Task: estimate the r2SCAN+U result for CoMnO₂(BO₃) in C2.
Answer: net magnetic moment μ 0.00 μB per atom

Q: What does DFT-r2SCAN give for Mn₅Ir₃ in P4̄m2?
A: The enthalpy of formation is -0.40 eV atom⁻¹.